DFT results

formula & space group & case & theory & remark & result \\
\hline
Ag1 In1 Zr2 & P4/mmm, tetragonal & cadmium dopant on a silver site, substituted fraction x = 1/8 & DFT-r2SCAN & - & lattice constant a 3.138 Å; unit-cell edge length c 8.498 Å; avg. dopant–NN distance (12 neighbors) 3.071 Å; lattice volume change on a per-atom basis 0.492 % \\
Nb6Mo5Ge & Immm & - & PET-OMat-S (machine-learned potential) & without LO-TO splitting & highest optical phonon frequency at Γ 245 cm⁻¹ \\